Calculated properties

| compound | space group | case | functional | remark | result |
|---|---|---|---|---|---|
| breakdown of Ti(CH3)Cl2 already adsorbed on Si/Ti-terminated Ti5Si3(0001) into TiCl2* and CH3* | - | - | harmonic transition-state theory on rev-vdW-DF2 | this method missed its lab check on barriers; the program warned about an electronic state | log10(kf/s⁻¹) at 200 °C 6.2; log10(kf/s⁻¹) at 300 °C 7.2; log10(kf/s⁻¹) at 400 °C 8.0; log10 kb (s⁻¹ per site, unit coverages) at 300 °C 2.5 |
| Nb(110) clean surface | - | reaction WF6 → WF5* + F* (dissociative adsorption), surface supercell of 1.23 nm² | RPBE//r2SCAN+rVV10 | not checked against measurements | reaction energy relative to the separated reactants, product at the best site found -2.33 eV |
| BP | F-43m | tensile axis ∥ [111], all other σij = 0 | DFT (r2SCAN) | not checked against measurements | ε_eng at peak tensile stress 15 % |
| Ru(PF3)5(a) → Ru(PF3)4(a) + PF3(a) on hydrogen-precovered ruthenium (0001) at 7.5 H nm⁻² | - | A = 1.59 nm² | RPBE//rev-vdW-DF2 | the barrier may be too high, as the path starts above the reactants' lowest state; no saddle was found on the path; the clean surface's value is doubtful | change in peak energy of the proposed reaction pathway from the clean surface, both referenced to the gas phase 0.80 eV |
| zinc-blende ZnS | F-43m | vacancy of S, net spin 0 μB at charge 0 and 1 μB at charge -1 | HISS | - | mass-weighted displacement ΔQ between charge states 0 and -1 5.96 amu^½ Å; maximum atomic displacement between charge states 0 and -1 0.32 Å |
| w-GaN:Nd with Nd at 33.3% of cation sites | - | fully relaxed Ga32Nd16N48 supercell, one special quasi-random structure | DFT (LDA) | not checked against measurements | electromechanical coupling factor kt² 5.5 % |
| Co(0001) clean surface | - | reaction TiCl3* → TiCl2* + Cl* (further dissociation; following TiCl4 → TiCl3* + Cl*; the grafted Ti is bonded to seven Co of the surface), surface supercell of 0.84 nm² | transition-state theory on RPBE//r2SCAN+rVV10 | not checked against measurements | log10 of the rate constant in s⁻¹ at 100 °C 5.3; log10 of the rate constant in s⁻¹ at 200 °C 6.9; log10 of the rate constant in s⁻¹ at 300 °C 7.9; log10 of the rate constant in s⁻¹ at 400 °C 8.6 |
| amorphous In-Ga-Zn oxide (In:Ga:Zn = 3:2:1) | - | O atom (bonded to 3 In and 1 Ga; 3.37 Å from the defect) at interstitial H (charge -1; as a hydroxyl; nearest metals In at 2.6 Å, In at 2.6 Å, Ga at 2.7 Å, In at 2.7 Å and Ga at 3.0 Å) | LAK on r2SCAN geometries | such values missed their lab check; a learned potential made the glass; it may ionize in a larger cell; metals trap two of the electrons, and in HSE06 such forms are almost never as stable as charge +1 | ¹⁷O quadrupolar coupling constant C_Q -1.15 MHz |
| niobium cluster containing 4 atoms, supported on silver(111) | - | lowest-energy isomer identified, without surface reaction | DFT-PBEsol | the same calculation in r2SCAN+rVV10 missed its lab check; the program warned about an electronic state | binding energy per atom relative to free atoms (positive = bound) 5.66 eV |
| silicon (100)-(2×1) with a single fluorine on each dimer atom | - | etch step (*Si)2SiF2 + Cl(g) → (*Si)SiClF2 + *Si• (Cl• breaking the Si-Si back bond; once the site has reacted with 1 F2), cell area 1.18 nm² | HSE06-D3(BJ)//r2SCAN+rVV10 with a CCSD(T) cluster correction | not checked against measurements; the path was followed in a higher electronic state; without the halogen atom's spin-orbit coupling | reaction energy from the separated reactants to the product -1.92 eV |
| atomic H adsorbed on Mo(321) precovered with 12.6 NH per nm² | - | 1.11 nm² cell | RPBE//rev-vdW-DF2 | the same calculation in rev-vdW-DF2 missed its lab check on clean surfaces | formation energy w.r.t. H2 gas -0.54 eV; adsorption energy penalty vs. the clean surface (positive = weaker binding) 0.15 eV |
| baddeleyite (ZrO2) | - | lanthanum substitutional on zirconium paired with a nitrogen substitutional on oxygen (La_Zr–N_O), charge 0, on the O site with 4 Zr at 2.15 to 2.27 Å, atom: O with 2 Zr at 1.99 to 2.10 Å and 1 La at 2.29 Å, 2.3 Å from the defect | PBEsol ΔSCF on r2SCAN geometries | such values missed their lab check | O 1s XPS chemical shift vs. the equivalent site in the defect-free crystal -0.38 eV; ΔEB(O 1s) relative to the perfect-crystal O site average -0.61 eV |
| transition structure for formation of GeH3Cl and SiH3Cl via gas-phase ligand exchange of GeH2Cl2 with SiH4 | - | singlet-state reaction | ωB97X-D3(BJ) | - | imaginary-mode wavenumber (magnitude) 215 cm-1; germanium–silicon interatomic distance for the additional bond joining the reactants 2.92 Å; Ge-Si Mayer bond order (extra bond between the reactants) 0.21; net charge of the first reactant fragment from Hirshfeld population analysis -0.11 e |
| rhombohedral LaAlO3 | R-3c | Ca on La's site, in its lowest form at each charge | hybrid DFT (HSE06) | rough, as the host's stress is far from linear; the supercell may bias an open shell's anisotropy; not checked against measurements | lowest principal value of the force dipole tensor at defect charge q = 0 (positive when it dilates the crystal) -8.9 eV; P2 (q = 0), elastic dipole tensor eigenvalue with P1 ≤ P2 ≤ P3 (positive for expansion) -0.6 eV; largest principal value of the elastic dipole tensor in charge state 0 (positive for lattice expansion) 2.9 eV |
| bare Ge(100), with buckled dimers (p(2×2)) | - | surface Ge atom (bonded to 3 Ge, and to N of the adsorbate; 0.4 Å below the adsorbate-free surface's top heavy atom) beside the adsorbed product of the step SiH(NMe2)3 → SiH(NMe2)2* + NMe2*, coverage 0.78 per nm² | PBEsol ΔSCF on r2SCAN+rVV10 geometries | its lab check passed, but had no case like this; a 3p hole stands in for the 3d one; the product may have lower forms | EB(Ge 3d5/2) (adsorbate-free surface E_vac = 0, calibrated to one experimental line) 33.79 eV; Ge 3d5/2 binding energy shift relative to the substrate peak -0.03 eV |
| As2Se3 with an amorphous structure | - | reaction As-As + H2 → As-H + H-As of one molecule with one As-As bond, at one 2.54 Å bond picked for a low transition state, with the attacked As bonded to 2 Se and 1 As, and the leaving As to 2 Se and 1 As at angles of 84° and 99° to the bond, at the transition state | r2SCAN+rVV10 | a learned potential made the glass; other bonds change too; the gap nearly closes, so one determinant may be unreliable | Bader charge on the attacked As atom 0.40 e; net Bader charge on the departing As 0.36 e; Bader charge of the molecule's attacking hydrogen -0.04 e; Bader charge of the transferred hydrogen -0.01 e |